Computed values

compound  symmetry  method  largest thickness-shear coupling k² [%]  maximum clamped-film piezoelectric constant e31,f [C/m2]  maximum energy harvesting figure of merit [GPa]
ZrGeTeSe3  Cmc2_1, #36  r²SCAN+rVV10 and r²SCAN  1.0  0.27  0.56